DFT results

Compound  System  Theory  Remark  Transition level above valence band of amorphous HfO2 (+2/0) [eV]
a-HfO2/a-SiO2 interface with a nearby oxygen vacancy  5.5 angstroms inside the SiO2 (amorphous) from interface 1  DFT (r2SCAN)  one site in one model; the same calculation in HSE06 missed its lab check  0.62